Calculated properties

According to r2SCAN on HSE06 geometries, a Sc-for-Al substitution adjacent to H at an interstitial site in wurtzite AlN (charge 0, spin 1/2, about Cs symmetry, nucleus: H with 2 Al at 2.01 Å, 1 Sc at 2.03 Å and 3 N at 2.09 to 2.15 Å, part of the defect and with the most spin) (remark: this charge is never the stable one) has an isotropic component of the ¹H hyperfine tensor of 1088 MHz, a ¹H anisotropic hyperfine constant b (A∥ = a + 2b) of 2.25 MHz and a Voronoi spin population of the atom of 0.505 electrons.